{"formula": "hydroxylated monoclinic HfO2(001), with 7.6 bridging OH per nm²", "case": "band of the O-H stretch of hydrogen-bonded OH bonded to two Hf (3 modes per cell) at the reacting site before the step O-H* + MoO2Cl2 → O-MoO2Cl* + HCl, 1.1 nm² cell", "xc": "r2SCAN+rVV10", "remark": "such values missed their lab check in r2SCAN+rVV10", "lowest harmonic frequency in the band [cm⁻¹]": 3442, "position of the band's highest-lying mode in the harmonic approximation [cm⁻¹]": 3447}
{"formula": "bare Ta(110) surface", "case": "surface Ta atom (bonded to H and 10 Ta; level with the adsorbate-free surface's top heavy atom; one of 2 alike) beside reacted HF (split into F (on Ta) and H (on Ta)), adsorption density 0.81 nm⁻²", "xc": "RPBE ΔSCF on r2SCAN+rVV10 geometries", "remark": "its lab check passed, but had no case like this; other products may be lower", "Ta 4f7/2 binding energy (referenced to the Fermi level, calibrated to one measured line) [eV]": 21.90, "ΔEB(Ta 4f7/2) relative to the substrate line [eV]": 0.33}
{"formula": "hydroxylated wurtzite ZnO(0001) surface with 5.6 OH per nm² in bridge sites", "case": "surface Zn atom (bonded to 4 O; 1.2 Å below the adsorbate-free surface's top heavy atom) beside intact adsorbed iPrOH, adsorption density 0.92 nm⁻²", "xc": "r2SCAN+rVV10", "remark": "the slab has an unscreened polarization field; at best metastable, as a reacted form is lower; a bond of the surface opens", "minimum Zn–O bond length [Å]": 1.96, "max. Zn-O bond distance [Å]": 2.00}
{"formula": "the reaction Ru(C2H5)Cp(CO)2* → Ru(C2H5)(CO)2* + (Cp)* on Ru(0001) precovered with 5.0 O per nm²", "case": "1.59 nm² cell", "xc": "rev-vdW-DF2", "remark": "the barrier may be too high, as the path starts above the reactants' lowest state; DFT didn't follow the whole path", "Ru–C distance in the transition state, breaking bond [Å]": 2.22, "magnitude of the TS imaginary frequency with the slab atoms held fixed [cm⁻¹]": 28, "net adsorbate charge at the transition state from Bader analysis [e]": -0.77, "ZPE correction to Ea,fwd [eV]": -0.07}
{"formula": "pristine anatase TiO2(101)", "case": "ordered monolayer of the carboxylic acid C7H5F9O2 (R-COOH → RCOO* + H*, R = 1H,1H,2H,2H-perfluorohexyl, H* on a surface anion), areal density 2.07 nm⁻², 2-molecule supercell", "xc": "rev-vdW-DF2", "remark": "this kind of calculation missed its lab check; such changes were mostly too negative", "work function shift ΔΦ on coating (vacuum-level step, excluding band bending) [eV]": -0.45}
{"formula": "bare (010)-oriented β-Ga2O3 surface", "case": "surface Ga atom (bonded to 5 O; 1.7 Å below the adsorbate-free surface's top heavy atom) beside reacted AlCl3 (split into AlCl2 (on Ga and O) and Cl (on Ga)), adsorption density 0.73 nm⁻²", "xc": "HSE06 ΔSCF on r2SCAN+rVV10 geometries", "remark": "its lab check passed, but had no case like this; the surface is metastable, as it has a lower form; its calibration, in a metal, may not carry over; other products may be lower", "BE(Ga 2p3/2) relative to E_vac of the surface prior to adsorption (single-line experimental calibration) [eV]": 1123.81}
{"formula": "ordered Ga0.25Al0.75P", "sg": "P-43m", "case": "interstitial Zn, ordered alloy", "xc": "DD-RSH-CAM", "d_min(Zn–P), q = +2 [Å]": 2.40}
{"formula": "amorphous InGaZnO4 (cooled at 3 K/ps)", "case": "O atom (neighbours Ga at 1.85 Å (which has 4 O), Ga at 1.88 Å (4 O), Ga at 1.89 Å (4 O)), defect-free, quenched sample 5, 1 eV broadening, energy scale calibrated to ZnO's measured peak", "xc": "LAK with a full core hole on r2SCAN geometries", "remark": "not checked against measurements; a learned potential made the glass", "O K-edge XAS peak cross-section (1st of 2 peaks) [Mb]": 0.94, "absolute height of the 2nd of 2 peaks in the oxygen K-edge absorption spectrum [Mb]": 1.15}
{"formula": "gaseous TiCpBr2", "case": "name: dibromo(cyclopentadienyl)titanium", "xc": "binary-encounter-Bethe (BEB) theory on G0W0 levels//ωB97X-D3(BJ)", "remark": "not checked against measurements", "electron-impact ionization rate constant (Maxwellian EEDF, Te = 2 eV) [m³/s]": 8.9e-16, "electron-impact ionization rate constant (Maxwellian EEDF, Te = 3 eV) [m³/s]": 6.7e-15, "electron-impact ionization rate constant (Maxwellian EEDF, Te = 5 eV) [m³/s]": 4e-14, "electron-impact ionization rate constant (Maxwellian EEDF, Te = 10 eV) [m³/s]": 1.9e-13}
{"formula": "(101) surface of α-cristobalite SiO2 with 4.9 Q³ silanols/nm²", "case": "band of the bend of OH bonded to Si (mixed with the Si-O stretch of OH bonded to Si; motion of the slab's own bonds; the higher in wavenumber of 2 such; 4 modes per cell) at the reacting site before the step O-SiMe3* + Al2Me6 → O-Al2Me5* + SiMe4 (earlier: SiMe3(NMe2) binds at O-H and loses NMe2 as HNMe2), lateral cell size 1.6 nm²", "xc": "r2SCAN+rVV10", "remark": "not checked against measurements", "IR intensity per cell with the field normal to the surface [km/mol]": 15}
{"formula": "fluorinated bixbyite Y2O3(111) surface (3.1 bridging F/nm²)", "case": "O atom (in CHO2; bonded to C, and to 2 Y of the surface) of reacted HCOOH (split into CHO2 (on Y) and H (on O)), adsorption density 0.52 nm⁻²", "xc": "r2SCAN on r2SCAN+rVV10 geometries", "remark": "other products may be lower", "ground-state QTAIM charge of O [e]": -1.32, "final-state Bader charge of O, including the core-hole charge [e]": -0.75, "increase in the adsorbate's Bader electron population with the core hole (an overestimate of the charge transfer)": 0.15}
{"formula": "rhombohedral LaAlO3", "sg": "R-3c", "case": "N on O's site next to N on O's site, charge 0, atom: N with 1 N at 1.67 Å, 1 Al at 1.86 Å and 4 La at 2.35 to 3.25 Å, part of the defect", "xc": "HSE06 ΔSCF on r2SCAN geometries", "remark": "such values missed their lab check", "N 1s binding energy minus that of nitrogen substituting for oxygen in charge state -1 [eV]": 2.06}
{"formula": "InSb (F-43m) at a substitutional As doping level of 4.5×10²⁰ cm⁻³ (Sb-site dopant fraction x = 3.12%)", "case": "non-SOC calculation, ordered array of charge-neutral dopants, undoped r2SCAN+rVV10 cell parameters", "xc": "LAK on r2SCAN geometries", "remark": "the same calculation in HSE06 missed its lab check", "calculated doping-induced band gap change between the host-like band edges [eV]": -0.063}
{"formula": "rock-salt Al0.75Sc0.25N co-doped with 2.08 at.% Zn and 2.08 at.% Zr (cation basis)", "case": "zero pressure, one Al34Sc12ZrZnN48 SQS", "xc": "r2SCAN+rVV10", "effective number of nearest neighbors of Al": 5.9, "average bond length of Al [Å]": 2.062, "effective number of nearest neighbors of Sc": 5.9, "average bond length of Sc [Å]": 2.157, "effective number of nearest neighbors of Zn": 5.7, "average bond length of Zn [Å]": 2.153}
{"formula": "As_In point defect close to the HfO2/InAs(001) interface, In-terminated on the InAs side", "case": "site bound to 2 As and 2 O in InAs, 0.9 Å from interface 2, where its lower cation-terminated (001) face meets HfO2", "xc": "TASK", "remark": "one site in one model; the same calculation in HSE06 missed its lab check", "(+2/0) charge transition level above the VBM of InAs [eV]": 0.50}
{"formula": "fluorinated monoclinic ZrO2(-111), with 18.0 F per nm²", "case": "reaction ZrCl2* + F* + HCl(g) → ZrCl3* + HF(g) at a top Zr atom (originally bonded to 6 F; already out on the surface, 6.4 Å from its lattice site), in a rebuilt form of the surface, 1.33 nm² cell", "xc": "rev-vdW-DF2//r2SCAN+rVV10", "remark": "not checked against measurements; the surface has many rebuilt forms, and lower ones may exist; the surface is metastable, as it has a lower form", "reaction energy ΔE for taking up the ligand [eV]": 0.26}
{"formula": "an extra V atom in amorphous Pd80Si20", "case": "relaxed from the largest voids, mean over sites", "xc": "r2SCAN", "remark": "a learned potential made the glass", "Bader charge of V at its equilibrium site [e]": 1.25, "QTAIM atomic volume of V at the equilibrium position [Å3]": 9.7, "μ(V) at the equilibrium site [μ_B]": 1.60, "d_min(V–X) at rest, X = any neighbouring atom [Å]": 2.44}
{"formula": "the reaction Al(CH3)2BrCl* + ZrBr3* → Zr(CH3)Br3* + Al(CH3)BrCl* on Al-terminated D023-ZrAl3(110)", "xc": "rev-vdW-DF2", "remark": "this method missed its lab check; further bonds break past the saddle", "reaction barrier referenced to the separately adsorbed reactants [eV]": 1.36}
{"formula": "reaction SiH2I2* → SiHI2* + H* on Si-terminated CoSi2(111) precovered with 2.7 Me-amd per nm²", "case": "1.49 nm² cell, Me-amd: N,N'-dimethylacetamidinate", "xc": "harmonic transition-state theory on optB88-vdW//rev-vdW-DF2", "remark": "the same calculation in rev-vdW-DF2 missed its lab check on clean surfaces' barriers; the layer rearranges into a lower form than its reference; the layer rearranges into a higher form than its reference, and a lower one may exist; the layer has a lower arrangement that the search missed; the barrier may be too low, as DFT didn't follow the whole path", "log10 kb (s⁻¹ per site, unit coverages) at 300 °C": 2.1}
{"formula": "diffusion of the pair of substitutional C and a vacancy on Si sites along the coincidence interface of tetragonal WSi2(110) with Ti-terminated TiN(111)", "case": "4:9 coincidence cell, rotation angle 0.2°, TiN strained by 1.2% and 0.4%", "xc": "r2SCAN", "remark": "this method missed its lab check; an idealized interface", "migration energy barrier in the [-111] direction [eV]": 2.02, "migration activation energy in-plane, at right angles to [-111] [eV]": 2.02, "migration barrier along the easiest direction, referenced to bulk [eV]": 0.29, "migration barrier in the easiest direction minus the bulk's, plus the segregation energy [eV]": -1.01}
{"formula": "SiC", "sg": "P63mc", "case": "As on Si's site at the Si core of the basal 90° Shockley partial, 4H polytype, Burgers vector 1/3⟨1-100⟩, line along ⟨11-20⟩, glide plane (0001), core structure: glide set, with the double-period reconstruction, one defect per 12.3 Å of line", "xc": "HSE06 on r2SCAN geometries", "remark": "the same calculation in r2SCAN missed its lab check in Si", "defect–dislocation binding energy at EF = EV + 0.6 eV, positive for attraction [eV]": 0.89, "defect–dislocation binding energy at EF = EV + 2.91 eV, positive for attraction [eV]": 1.10}
{"formula": "CH3CH2I(ads) → CH2CH2I(ads) + H(ads) on Mo(110) at a PhEt precoverage of 1.7 nm⁻²", "case": "1.75 nm² cell, PhEt: ethylbenzene", "xc": "optB88-vdW//rev-vdW-DF2", "remark": "the same calculation in rev-vdW-DF2 missed its lab check on clean surfaces' barriers; the layer rearranges into a higher form than its reference, and a lower one may exist; the search may have missed a lower arrangement of the layer; the saddle is mainly another motion than the bond's breaking; a reactant or product has no intact minimum; further bonds break past the saddle", "ETS − EIS, with the adsorbed reactant as initial state [eV]": 0.28}
{"formula": "Au", "sg": "Fm-3m", "case": "vacancy-assisted Co migration, substituting for Au, as a complex with a vacant Au site", "xc": "r2SCAN", "remark": "this method missed its lab check on differences between solutes", "Q with thermal equilibrium vacancies [eV]": 1.02, "activation energy for diffusion with a frozen-in vacancy concentration [eV]": 0.59}
{"formula": "α-Al2O3", "sg": "R-3c", "case": "Pt on Al's site", "xc": "DD-RSH-CAM", "remark": "a further charge may be stable", "lowest stable net charge [e]": -5}